Relaxed structures from a DFT study of these cases:
- bis(ethylcyclopentadienyl)ruthenium adsorbed on a full inhibitor layer of p-toluidine (bound by toluidine → C7H8N* + ½ H2; 4.0 per nm²) on bare Cu(111)
- the reaction Ru(EtCp)2 → C14H17Ru* + H* (by C-H scission; Ru(EtCp)2 = bis(ethylcyclopentadienyl)ruthenium) at a full inhibitor layer of p-toluidine (bound by toluidine → C7H8N* + ½ H2; 4.0 per nm²) on bare Cu(111)
- the reaction [C7H8N]* + Ru(EtCp)2 → EtCp* + [C7H8N]Ru(EtCp) (Ru(EtCp)2 = bis(ethylcyclopentadienyl)ruthenium) at a full inhibitor layer of p-toluidine (bound by toluidine → C7H8N* + ½ H2; 4.0 per nm²) on bare Cu(111)
- the reaction Ru(EtCp)2 → Ru(EtCp)* + EtCp* (Ru(EtCp)2 = bis(ethylcyclopentadienyl)ruthenium) at a full inhibitor layer of p-toluidine (bound by toluidine → C7H8N* + ½ H2; 4.0 per nm²) on bare Cu(111)
- bis(ethylcyclopentadienyl)ruthenium adsorbed on a full inhibitor layer of p-toluidine (bound by toluidine → C7H8N* + ½ H2; 4.0 per nm²), less one molecule per cell, on bare Cu(111)
- the reaction Ru(EtCp)2 → C14H17Ru* + H* (by C-H scission; Ru(EtCp)2 = bis(ethylcyclopentadienyl)ruthenium) at a full inhibitor layer of p-toluidine (bound by toluidine → C7H8N* + ½ H2; 4.0 per nm²), less one molecule per cell, on bare Cu(111)
- the reaction [C7H7N]H* + Ru(EtCp)2 → [C7H7N]Ru(EtCp)* + EtCpH (Ru(EtCp)2 = bis(ethylcyclopentadienyl)ruthenium) at a full inhibitor layer of p-toluidine (bound by toluidine → C7H8N* + ½ H2; 4.0 per nm²), less one molecule per cell, on bare Cu(111)

They can include metastable forms and reference structures, such as a clean host or a free molecule. Learned potentials proposed many of the starting structures, and made any amorphous part.

A slab (C49Cu108H58N5Ru), relaxed in r2SCAN+rVV10 with the first 54 atoms held:
221
Lattice="13.0813 0 0 -6.5407 11.3288 0 0 0 32.5" pbc="T T F"
Cu 2.907 0 6
Cu 7.267 0 6
Cu 11.628 0 6
Cu 0.727 1.259 6
Cu 5.087 1.259 6
Cu 9.448 1.259 6
Cu -1.454 2.518 6
Cu 2.907 2.518 6
Cu 7.267 2.518 6
Cu 0.727 3.776 6
Cu 5.087 3.776 6
Cu 9.448 3.776 6
Cu -1.454 5.035 6
Cu 2.907 5.035 6
Cu 7.267 5.035 6
Cu -3.634 6.294 6
Cu 0.727 6.294 6
Cu 5.087 6.294 6
Cu -1.454 7.553 6
Cu 2.907 7.553 6
Cu 7.267 7.553 6
Cu -3.634 8.811 6
Cu 0.727 8.811 6
Cu 5.087 8.811 6
Cu -5.814 10.07 6
Cu -1.453 10.07 6
Cu 2.907 10.07 6
Cu 1.454 0 8.056
Cu 5.814 0 8.056
Cu 10.174 0 8.056
Cu -0.727 1.259 8.056
Cu 3.634 1.259 8.056
Cu 7.994 1.259 8.056
Cu 1.454 2.518 8.056
Cu 5.814 2.518 8.056
Cu 10.174 2.518 8.056
Cu -0.727 3.776 8.056
Cu 3.634 3.776 8.056
Cu 7.994 3.776 8.056
Cu -2.907 5.035 8.056
Cu 1.454 5.035 8.056
Cu 5.814 5.035 8.056
Cu -0.727 6.294 8.056
Cu 3.634 6.294 8.056
Cu 7.994 6.294 8.056
Cu -2.907 7.553 8.056
Cu 1.454 7.553 8.056
Cu 5.814 7.553 8.056
Cu -5.087 8.811 8.056
Cu -0.727 8.811 8.056
Cu 3.634 8.811 8.056
Cu -2.907 10.07 8.056
Cu 1.454 10.07 8.056
Cu 5.814 10.07 8.056
Cu 2.163 11.322 10.043
Cu 6.539 1.235 10.109
Cu 2.15 1.297 10.116
Cu 10.873 1.251 10.093
Cu -0.02 2.466 10.094
Cu 8.74 2.526 10.144
Cu 2.188 3.775 10.09
Cu 6.528 3.76 10.055
Cu 10.882 3.768 10.084
Cu 4.338 5.018 10.109
Cu -0.023 5.056 10.094
Cu -2.224 6.275 10.117
Cu 2.176 6.25 10.143
Cu 6.555 6.301 10.093
Cu -0.001 7.535 10.093
Cu 4.358 7.534 10.067
Cu 8.712 7.536 10.099
Cu -2.181 8.847 10.091
Cu 2.151 8.79 10.114
Cu -4.392 10.066 10.068
Cu 4.34 10.051 10.068
Cu -2.155 11.324 10.083
Cu 6.542 11.315 10.104
Cu 4.348 2.472 10.16
Cu 8.745 5.014 10.161
Cu 6.563 8.812 10.15
Cu -0.001 10.026 10.184
Cu 2.898 0.024 11.961
Cu 0.647 3.738 11.979
Cu -1.546 7.565 12.018
Cu 5.028 11.319 12.049
Cu 7.28 2.526 12.092
Cu 11.577 2.509 12.105
Cu 5.12 3.759 12.102
Cu -1.499 5.015 12.141
Cu 7.238 4.968 12.052
Cu 5.105 6.274 12.1
Cu 2.972 7.523 12.085
Cu 5.061 8.816 12.077
Cu -3.649 8.876 12.058
Cu 2.882 10.049 12.11
Cu 0.777 11.3 12.14
Cu 9.418 1.225 12.175
Cu 2.887 2.512 12.241
Cu 0.707 6.239 12.187
Cu 9.344 6.366 12.248
Cu 7.208 7.62 12.225
Cu 0.661 1.247 12.293
Cu 5.152 1.262 12.25
Cu 2.946 5.026 12.273
Cu 0.692 8.719 12.269
Cu -1.48 10.07 12.278
Cu 7.23 10.094 12.252
Cu 9.453 3.743 12.444
H 2.205 11.263 13.121
N 2.436 3.812 13.762
N 8.151 6.947 13.847
N 0.602 7.383 13.828
N -1.643 11.312 13.846
H 1.415 3.789 13.865
C -2.087 4.041 13.859
N -5.69 11.278 13.882
H 3.962 0.342 14.038
H 3.072 8.437 13.963
H 7.53 6.181 14.105
H 4.698 11.096 14.119
H -0.335 7.236 14.199
H -4.712 11.287 14.163
H 6.745 3.184 14.272
H -2.759 6.134 14.38
H -2.705 8.394 14.356
H 11.805 2.031 14.541
H 0.464 9.756 14.498
C -2.344 5.198 14.709
C -1.567 3.043 14.788
C 2.784 7.836 14.835
H 4.72 4.696 14.912
C 1.501 7.29 14.901
H 8.115 0.99 15.033
C 8.494 7.595 15.044
C 2.891 3.584 15.074
C 5.251 11.032 15.06
C 6.648 11.104 15.056
C -1.034 11.17 15.104
C 7.342 3.082 15.171
C -3.372 8.271 15.212
C 0.048 10.315 15.328
Ru 9.505 3.556 15.447
H 1.19 2.367 15.541
C 8.048 1.914 15.58
C 4.083 4.111 15.573
H 4.644 8.23 15.806
C 2.086 2.832 15.94
C 3.667 7.769 15.905
H 4.15 1.212 16.056
C -1.504 3.574 16.118
C -1.99 4.916 16.051
H 7.114 5.081 16.148
C 1.133 6.677 16.11
H 6.675 7.051 16.055
C 4.98 0.53 16.206
C 7.511 4.081 16.167
H 0.146 6.236 16.196
C 7.664 7.488 16.171
H 3.449 10.825 16.181
C 4.533 10.885 16.234
C -5.788 11 16.298
H -4.702 11.018 16.335
C -2.962 8.712 16.462
H -1.991 9.181 16.564
C 0.564 10.138 16.607
H 1.387 9.444 16.749
C 8.611 2.179 16.858
C 4.402 3.948 16.914
H -2.106 5.605 16.876
H -0.284 2.132 17.083
C 3.288 7.194 17.114
C 8.296 3.528 17.231
C 2.002 6.648 17.188
C 2.417 2.683 17.276
H 5.322 4.376 17.29
H 9.207 1.487 17.437
C -1.029 2.877 17.362
C 8.08 7.93 17.417
C 5.496 0.342 17.476
C 5.175 10.785 17.469
C 6.569 10.839 17.469
C -3.758 8.534 17.595
C 0.023 10.801 17.708
H 11.234 2.304 17.803
C 3.568 3.266 17.8
H 1.772 2.096 17.922
H 0.372 4.402 17.992
H 1.678 6.188 18.117
H 5.053 7.856 18.136
H 5.051 0.878 18.308
H 8.863 5.267 18.31
C 4.221 7.167 18.288
H 7.415 7.813 18.269
C -0.462 3.834 18.404
H 4.635 6.166 18.444
H -5.975 10.746 18.409
C 8.668 4.209 18.51
H 3.458 10.116 18.575
C 4.389 10.662 18.741
H -1.218 4.54 18.755
H 9.599 3.775 18.887
C -3.305 9.04 18.933
H -3.46 10.122 19.017
H 10.663 0.317 19.147
H -2.237 8.868 19.08
C 0.574 10.606 19.09
H 3.71 7.449 19.212
H 1.073 9.639 19.184
H 7.85 0.05 19.342
C 3.881 3.182 19.265
H -0.096 3.282 19.272
H 6.661 4.579 19.25
H 4.926 2.924 19.444
H 4.957 10.141 19.514
C 7.577 4.08 19.572
H -3.85 8.562 19.748
H 3.256 2.434 19.757
H 7.338 3.031 19.761
H 3.7 4.139 19.765
H -0.216 10.658 19.843
H 7.893 4.533 20.513

A slab (C35Cu108H40N5), relaxed in r2SCAN+rVV10 with the first 54 atoms held:
188
Lattice="13.0813 0 0 -6.5407 11.3288 0 0 0 27.5" pbc="T T F"
Cu 2.907 0 6
Cu 7.267 0 6
Cu 11.628 0 6
Cu 0.727 1.259 6
Cu 5.087 1.259 6
Cu 9.448 1.259 6
Cu -1.454 2.518 6
Cu 2.907 2.518 6
Cu 7.267 2.518 6
Cu 0.727 3.776 6
Cu 5.087 3.776 6
Cu 9.448 3.776 6
Cu -1.454 5.035 6
Cu 2.907 5.035 6
Cu 7.267 5.035 6
Cu -3.634 6.294 6
Cu 0.727 6.294 6
Cu 5.087 6.294 6
Cu -1.454 7.553 6
Cu 2.907 7.553 6
Cu 7.267 7.553 6
Cu -3.634 8.811 6
Cu 0.727 8.811 6
Cu 5.087 8.811 6
Cu -5.814 10.07 6
Cu -1.453 10.07 6
Cu 2.907 10.07 6
Cu 1.454 0 8.055
Cu 5.814 0 8.055
Cu 10.174 0 8.055
Cu -0.727 1.259 8.055
Cu 3.634 1.259 8.055
Cu 7.994 1.259 8.055
Cu 1.454 2.518 8.055
Cu 5.814 2.518 8.055
Cu 10.174 2.518 8.055
Cu -0.727 3.776 8.055
Cu 3.634 3.776 8.055
Cu 7.994 3.776 8.055
Cu -2.907 5.035 8.055
Cu 1.454 5.035 8.055
Cu 5.814 5.035 8.055
Cu -0.727 6.294 8.055
Cu 3.634 6.294 8.055
Cu 7.994 6.294 8.055
Cu -2.907 7.553 8.055
Cu 1.454 7.553 8.055
Cu 5.814 7.553 8.055
Cu -5.087 8.811 8.055
Cu -0.727 8.811 8.055
Cu 3.634 8.811 8.055
Cu -2.907 10.07 8.055
Cu 1.454 10.07 8.055
Cu 5.814 10.07 8.055
Cu 6.521 1.241 10.102
Cu 10.892 1.244 10.081
Cu 2.149 1.301 10.114
Cu -0.01 2.476 10.112
Cu 8.714 2.508 10.075
Cu 2.173 3.776 10.115
Cu 6.521 3.753 10.056
Cu 10.895 3.765 10.075
Cu 4.33 5.016 10.107
Cu 8.726 5.03 10.09
Cu -0.007 5.061 10.104
Cu -2.225 6.28 10.106
Cu 6.547 6.3 10.094
Cu -0.001 7.537 10.101
Cu 4.349 7.539 10.076
Cu 8.711 7.53 10.116
Cu -2.176 8.84 10.1
Cu 2.153 8.781 10.108
Cu 4.362 10.049 10.075
Cu -4.392 10.062 10.065
Cu -2.159 11.32 10.08
Cu 2.165 11.316 10.072
Cu 6.538 11.321 10.121
Cu 4.338 2.471 10.158
Cu 2.17 6.257 10.177
Cu 6.571 8.8 10.166
Cu -0.004 10.025 10.164
Cu 2.892 0.022 11.952
Cu 0.606 3.772 12.05
Cu 7.245 4.952 12.026
Cu -1.55 7.547 12.034
Cu 9.423 1.255 12.115
Cu 7.292 2.492 12.115
Cu 11.571 2.516 12.112
Cu 9.435 3.745 12.118
Cu 5.134 3.751 12.086
Cu -1.518 5.026 12.118
Cu 5.103 6.282 12.089
Cu 2.971 7.529 12.121
Cu 5.083 8.807 12.098
Cu -3.653 8.855 12.061
Cu 2.896 10.058 12.075
Cu 0.78 11.309 12.106
Cu 5.002 11.319 12.097
Cu 7.23 10.085 12.244
Cu 0.667 1.276 12.294
Cu 5.146 1.257 12.254
Cu 2.879 2.531 12.256
Cu 2.916 5.022 12.28
Cu 0.671 6.266 12.25
Cu 9.4 6.262 12.263
Cu 7.255 7.584 12.275
Cu 0.699 8.775 12.251
Cu -1.485 10.07 12.268
N 0.883 0.007 13.833
N 4.866 0.009 13.822
N 2.664 3.8 13.844
N 8.204 6.688 13.829
N 0.586 7.548 13.835
H 3.054 8.596 13.916
H 3.898 0.255 14.023
H 1.682 3.782 14.117
H 5.321 4.174 14.146
H 7.521 5.972 14.074
H -4.697 11.2 14.138
H 11.444 0.87 14.191
H -0.343 7.439 14.235
H -2.625 8.11 14.211
H 0.797 10.362 14.395
C 2.819 7.924 14.751
C 1.521 7.414 14.87
C 11.834 0.269 15.016
C 3.413 3.674 15.025
C 8.702 7.182 15.045
C 6.612 11.137 14.965
C 4.798 3.861 15.055
C -3.175 7.891 15.129
C -1.067 11.201 15.082
C 0.211 10.663 15.262
H 4.766 8.171 15.604
C 3.775 7.746 15.742
C 11.039 0.049 16.131
H 10.022 0.429 16.135
H 3.767 0.679 16.114
C 1.197 6.768 16.073
H -4.947 10.087 16.077
C -5.965 10.468 16.089
C 4.75 0.231 16.226
H 1.71 3.184 16.246
C 2.786 3.338 16.232
C 5.527 3.686 16.218
H 6.607 3.808 16.189
H 0.19 6.383 16.212
H 7.071 6.392 16.206
C 8.021 6.919 16.243
C -2.648 8.273 16.353
H -1.693 8.787 16.383
C 0.718 10.449 16.537
H 1.695 9.985 16.64
C 3.457 7.085 16.926
C 2.145 6.622 17.074
C 6.32 10.273 17.207
C 4.996 10.712 17.252
C 3.518 3.201 17.404
C 4.903 3.357 17.423
C 5.267 0.025 17.491
C 8.547 7.315 17.462
C -3.313 7.987 17.548
C -0.016 10.78 17.68
H 5.05 5.954 17.801
H 1.866 6.115 17.993
C 4.492 6.875 17.991
H 5.211 7.697 18.008
H 6.743 9.757 18.064
H 2.998 2.941 18.321
H 3.524 9.563 18.315
H 4.674 0.308 18.355
H 8.001 7.087 18.373
H 6.566 2.534 18.507
C 4.133 10.463 18.451
H 3.446 11.292 18.623
C 5.706 3.186 18.678
H -1.657 8.463 18.831
C -2.745 8.398 18.873
H 6.094 4.145 19.037
H 4.039 6.786 18.98
H 1.119 9.629 19.103
C 0.522 10.542 19.06
H -3.115 9.384 19.175
H 7.707 0.034 19.39
H 4.733 10.319 19.351
H 5.106 2.753 19.479
H -3.022 7.691 19.658
H -0.288 10.456 19.787

A slab (C49Cu108H58N5Ru), relaxed in r2SCAN+rVV10 with the first 54 atoms held:
221
Lattice="13.0813 0 0 -6.5407 11.3288 0 0 0 32.5" pbc="T T F"
Cu 2.907 0 6
Cu 7.267 0 6
Cu 11.628 0 6
Cu 0.727 1.259 6
Cu 5.087 1.259 6
Cu 9.448 1.259 6
Cu -1.454 2.518 6
Cu 2.907 2.518 6
Cu 7.267 2.518 6
Cu 0.727 3.776 6
Cu 5.087 3.776 6
Cu 9.448 3.776 6
Cu -1.454 5.035 6
Cu 2.907 5.035 6
Cu 7.267 5.035 6
Cu -3.634 6.294 6
Cu 0.727 6.294 6
Cu 5.087 6.294 6
Cu -1.454 7.553 6
Cu 2.907 7.553 6
Cu 7.267 7.553 6
Cu -3.634 8.811 6
Cu 0.727 8.811 6
Cu 5.087 8.811 6
Cu -5.814 10.07 6
Cu -1.453 10.07 6
Cu 2.907 10.07 6
Cu 1.454 0 8.056
Cu 5.814 0 8.056
Cu 10.174 0 8.056
Cu -0.727 1.259 8.056
Cu 3.634 1.259 8.056
Cu 7.994 1.259 8.056
Cu 1.454 2.518 8.056
Cu 5.814 2.518 8.056
Cu 10.174 2.518 8.056
Cu -0.727 3.776 8.056
Cu 3.634 3.776 8.056
Cu 7.994 3.776 8.056
Cu -2.907 5.035 8.056
Cu 1.454 5.035 8.056
Cu 5.814 5.035 8.056
Cu -0.727 6.294 8.056
Cu 3.634 6.294 8.056
Cu 7.994 6.294 8.056
Cu -2.907 7.553 8.056
Cu 1.454 7.553 8.056
Cu 5.814 7.553 8.056
Cu -5.087 8.811 8.056
Cu -0.727 8.811 8.056
Cu 3.634 8.811 8.056
Cu -2.907 10.07 8.056
Cu 1.454 10.07 8.056
Cu 5.814 10.07 8.056
Cu 8.721 0.017 10.122
Cu 10.887 1.242 10.114
Cu 2.18 1.287 10.102
Cu 6.532 1.258 10.136
Cu -0.037 2.49 10.074
Cu 8.737 2.488 10.134
Cu 2.186 3.759 10.104
Cu 6.551 3.753 10.082
Cu 10.898 3.752 10.092
Cu 4.334 5.006 10.099
Cu 8.717 5.022 10.059
Cu -0.007 5.059 10.087
Cu 2.175 6.245 10.144
Cu -2.197 6.288 10.061
Cu 6.538 6.306 10.097
Cu -0.002 7.542 10.101
Cu 4.338 7.527 10.058
Cu 8.696 7.544 10.106
Cu -2.18 8.848 10.107
Cu 2.142 8.785 10.097
Cu 6.543 8.797 10.102
Cu -4.392 10.055 10.088
Cu 4.344 10.068 10.067
Cu -2.168 11.325 10.107
Cu 6.54 11.282 10.131
Cu 4.354 2.472 10.16
Cu -0.01 10.04 10.173
Cu 0.631 3.768 12
Cu -1.539 7.552 12.046
Cu 5.004 8.79 12.012
Cu -3.726 11.318 12.023
Cu 0.709 1.236 12.085
Cu 5.14 3.762 12.073
Cu 9.412 3.844 12.099
Cu -1.5 5.046 12.091
Cu 7.257 5.065 12.061
Cu 5.074 6.264 12.089
Cu 9.424 6.291 12.11
Cu 2.943 7.507 12.103
Cu -3.64 8.799 12.093
Cu 2.882 10.041 12.077
Cu 0.778 11.313 12.13
Cu 5.059 11.275 12.124
Cu 7.346 2.509 12.193
Cu 11.604 2.519 12.179
Cu 0.708 6.249 12.193
Cu 7.231 7.526 12.237
Cu 0.678 8.78 12.245
Cu 5.151 1.261 12.262
Cu 2.9 2.51 12.268
Cu 2.914 4.996 12.277
Cu 7.239 10.034 12.308
Cu -1.515 10.087 12.278
Cu 9.463 1.21 12.394
N 4.738 0.022 13.841
N 10.887 1.666 13.785
N 2.572 3.8 13.848
N 0.689 7.482 13.776
N 6.946 8.744 13.827
H 6.607 3.361 13.95
H 3.794 0.389 13.986
H 1.573 3.695 14.034
H 0.481 1.637 14.072
H 5.96 8.664 14.077
H 2.804 9.123 14.111
H -0.209 7.232 14.192
H -1.11 3.913 14.269
H -3.635 9.528 14.436
Ru 9.609 3.017 14.487
H 4.969 4.848 14.496
H 0.303 9.819 14.512
H -2.339 6.287 14.609
C 11.626 0.945 14.726
C 7.388 3.301 14.709
C -0.054 1.019 14.801
H 7.983 5.466 14.824
C 1.647 7.442 14.808
C 2.722 8.331 14.859
C 7.671 8.448 14.993
C 3.188 3.82 15.111
C -1.729 4.165 15.146
C -1.287 11.126 15.127
C 8.053 4.454 15.196
C -4.11 8.915 15.2
H 7.453 1.208 15.309
C 4.45 4.373 15.327
C -1.927 5.61 15.35
C -0.184 10.296 15.356
H 9.903 0.104 15.672
C 10.978 0.229 15.744
C 7.393 2.209 15.74
H 0.731 5.786 15.824
H 6.09 7.262 15.845
C 0.648 0.48 15.869
H 1.729 0.567 15.895
C 1.517 6.529 15.865
C 3.615 8.319 15.925
H 4.435 9.023 15.927
C 7.081 7.677 16.007
H 3.828 1.089 16.09
H 1.495 2.929 16.097
C 4.649 0.396 16.241
C 2.501 3.312 16.227
C 8.85 4.007 16.276
H 6.492 2.228 16.378
C -1.193 3.685 16.43
C -3.452 8.67 16.399
C 8.648 2.606 16.463
H -2.456 9.073 16.543
H -0.923 2.659 16.629
C 5.008 4.389 16.6
C -1.553 5.928 16.617
C 0.282 10.07 16.644
H 5.987 4.839 16.736
H 1.139 9.418 16.786
C 5.138 11.088 16.841
H 9.499 4.634 16.869
C 6.527 11.221 16.942
C 2.361 6.581 16.956
C 3.426 7.483 17.017
H -1.56 6.915 17.054
C 7.748 7.44 17.197
C -1.099 4.727 17.304
C -4.057 7.954 17.429
C 5.114 0.157 17.525
H 8.984 0.79 17.523
C 3.072 3.322 17.486
H 4.589 10.609 17.647
C 9.122 1.864 17.67
C 4.344 3.858 17.702
H 10.187 2.039 17.833
H 2.219 5.875 17.767
C -0.331 10.652 17.757
H 7.26 6.853 17.97
H -4.744 10.741 17.993
H 5.098 8.292 18.101
C 4.317 7.542 18.222
C -5.818 10.798 18.176
H 2.514 2.917 18.326
H 4.618 0.642 18.361
H 4.802 6.578 18.399
H 6.932 9.819 18.527
H 0.305 2.732 18.612
C -0.606 4.697 18.715
H 7.26 2.112 18.764
H 0.323 5.28 18.777
C -3.393 7.774 18.761
H -2.4 8.226 18.772
C 8.327 2.297 18.907
H 0.551 0.183 18.988
H -3.287 6.716 19.02
H 8.463 3.363 19.105
C 4.94 3.896 19.079
H 5.93 4.355 19.07
H 3.745 7.782 19.123
C 0.171 10.368 19.142
H 1.263 10.332 19.167
H -1.305 2.734 19.317
C -0.37 3.295 19.26
H -1.314 5.232 19.36
H 5.048 2.892 19.5
H -0.186 9.399 19.506
H -3.98 8.244 19.556
H 8.651 1.742 19.79
H 4.31 4.463 19.77
H -0.16 11.129 19.85
H 0.067 3.328 20.259

A slab (C42Cu108H48N5Ru), relaxed in r2SCAN+rVV10 with the first 54 atoms held:
204
Lattice="13.0813 0 0 -6.5407 11.3288 0 0 0 32.5" pbc="T T F"
Cu 2.907 0 6
Cu 7.267 0 6
Cu 11.628 0 6
Cu 0.727 1.259 6
Cu 5.087 1.259 6
Cu 9.448 1.259 6
Cu -1.454 2.518 6
Cu 2.907 2.518 6
Cu 7.267 2.518 6
Cu 0.727 3.776 6
Cu 5.087 3.776 6
Cu 9.448 3.776 6
Cu -1.454 5.035 6
Cu 2.907 5.035 6
Cu 7.267 5.035 6
Cu -3.634 6.294 6
Cu 0.727 6.294 6
Cu 5.087 6.294 6
Cu -1.454 7.553 6
Cu 2.907 7.553 6
Cu 7.267 7.553 6
Cu -3.634 8.811 6
Cu 0.727 8.811 6
Cu 5.087 8.811 6
Cu -5.814 10.07 6
Cu -1.453 10.07 6
Cu 2.907 10.07 6
Cu 1.454 0 8.056
Cu 5.814 0 8.056
Cu 10.174 0 8.056
Cu -0.727 1.259 8.056
Cu 3.634 1.259 8.056
Cu 7.994 1.259 8.056
Cu 1.454 2.518 8.056
Cu 5.814 2.518 8.056
Cu 10.174 2.518 8.056
Cu -0.727 3.776 8.056
Cu 3.634 3.776 8.056
Cu 7.994 3.776 8.056
Cu -2.907 5.035 8.056
Cu 1.454 5.035 8.056
Cu 5.814 5.035 8.056
Cu -0.727 6.294 8.056
Cu 3.634 6.294 8.056
Cu 7.994 6.294 8.056
Cu -2.907 7.553 8.056
Cu 1.454 7.553 8.056
Cu 5.814 7.553 8.056
Cu -5.087 8.811 8.056
Cu -0.727 8.811 8.056
Cu 3.634 8.811 8.056
Cu -2.907 10.07 8.056
Cu 1.454 10.07 8.056
Cu 5.814 10.07 8.056
Cu 8.695 5.038 10.042
Cu 8.729 0.015 10.119
Cu 6.529 1.244 10.111
Cu 10.895 1.237 10.094
Cu 2.201 1.286 10.092
Cu -0.001 2.495 10.052
Cu 8.725 2.479 10.097
Cu 2.189 3.761 10.105
Cu 6.539 3.766 10.078
Cu 10.899 3.751 10.096
Cu 4.331 5.014 10.105
Cu -0.028 5.065 10.123
Cu -2.197 6.265 10.076
Cu 6.537 6.314 10.111
Cu 0.001 7.543 10.109
Cu 4.339 7.528 10.057
Cu 8.7 7.547 10.117
Cu -2.178 8.845 10.108
Cu 2.143 8.795 10.101
Cu 6.543 8.804 10.112
Cu -4.389 10.058 10.09
Cu 4.352 10.066 10.076
Cu -2.16 11.319 10.106
Cu 6.538 11.288 10.145
Cu 4.363 2.481 10.159
Cu 2.154 6.241 10.157
Cu -0.005 10.033 10.172
Cu 0.66 3.789 12.016
Cu 9.341 3.823 12.027
Cu -1.546 7.529 12.024
Cu 5.006 8.791 12.033
Cu -3.691 11.32 12.023
Cu 0.77 1.23 12.082
Cu -1.347 2.472 12.092
Cu 7.291 2.518 12.128
Cu 5.142 3.772 12.1
Cu 7.233 5.053 12.103
Cu 5.067 6.278 12.097
Cu 9.407 6.281 12.109
Cu 2.921 7.524 12.079
Cu -3.619 8.804 12.102
Cu 2.888 10.048 12.101
Cu 0.791 11.323 12.111
Cu 5.149 1.274 12.247
Cu -1.539 4.966 12.215
Cu 5.06 11.283 12.15
Cu 2.91 2.508 12.264
Cu 2.906 5.014 12.271
Cu 0.658 6.272 12.263
Cu 7.219 7.535 12.258
Cu 0.723 8.774 12.276
Cu 7.26 10.049 12.305
Cu -1.478 10.091 12.288
Cu 9.45 1.282 12.355
N 10.952 1.519 13.639
N 4.88 0.082 13.842
N 2.623 3.778 13.838
N 7.035 8.801 13.848
N 0.441 7.497 13.854
H 1.624 3.735 14.044
H 3.92 0.344 14.068
Ru 10.488 3.366 14.135
H -0.542 7.575 14.113
H 3.135 7.39 14.179
H 6.072 8.758 14.179
H 5.25 4.21 14.347
H 0.74 10.287 14.305
H -3.612 9.764 14.379
H 0.342 1.746 14.544
C 11.547 0.704 14.617
H -2.848 6.341 14.58
C 7.867 8.448 14.925
H 3.282 10.793 14.919
C -0.22 0.963 15.05
C 5.558 0.003 15.069
C 3.265 3.791 15.084
H 8.138 4.769 15.14
C -2.804 5.382 15.077
C 2.552 7.328 15.101
C 1.157 7.369 15.052
C -3.942 9.004 15.083
C 4.637 4.023 15.232
C 0.258 10.696 15.194
C 4.29 11.015 15.257
C 9.166 4.56 15.396
H -0.612 5.072 15.434
C -1.625 4.71 15.536
H 6.462 7.059 15.776
C 7.437 7.526 15.892
C 0.32 0.287 16.127
C 9.631 3.414 16.135
C 4.967 0.507 16.237
H 4.03 1.052 16.167
H 7.84 2.266 16.223
H 1.443 3.419 16.171
C -2.033 3.528 16.236
C -3.132 8.654 16.158
C 2.514 3.588 16.253
C 3.226 7.204 16.306
H 4.31 7.159 16.3
H -0.612 7.319 16.275
C 0.472 7.278 16.276
H -2.161 9.129 16.261
H 1.333 0.516 16.446
C 4.838 10.36 16.356
C 0.838 10.502 16.436
C 5.221 4.059 16.488
H 1.776 9.958 16.503
H 6.287 4.252 16.568
H 9.282 1.401 16.725
H -1.378 2.814 16.714
C 8.78 2.371 16.773
C 6.115 10.662 16.828
H 4.246 9.605 16.866
C 8.245 7.192 16.965
C -3.56 7.741 17.12
C 5.556 0.304 17.477
C 3.109 3.624 17.504
C 2.548 7.127 17.521
C 1.153 7.155 17.476
C 0.222 10.943 17.607
C 4.475 3.863 17.653
H 7.884 6.472 17.695
H -5.358 9.786 17.949
H -2.207 6.36 18.06
C 6.667 10.029 18.068
C 8.503 2.738 18.234
H 8.049 3.728 18.307
C -2.672 7.332 18.258
H 6.133 9.111 18.319
H 5.056 0.685 18.363
H 2.493 3.476 18.385
H 0.584 7.084 18.399
H -1.872 8.059 18.41
H 7.823 2.018 18.688
H 4.344 6.825 18.66
H 9.43 2.755 18.811
C 3.286 7.036 18.823
C 0.834 10.649 18.945
H 6.578 10.711 18.92
C 5.115 3.892 19.009
H 1.9 10.894 18.959
H 5.859 4.689 19.085
H 5.633 2.953 19.227
H -3.232 7.237 19.191
H 0.752 9.584 19.187
H 3.213 7.971 19.389
H 2.882 6.243 19.458
H 0.345 11.21 19.743
H 4.372 4.05 19.792
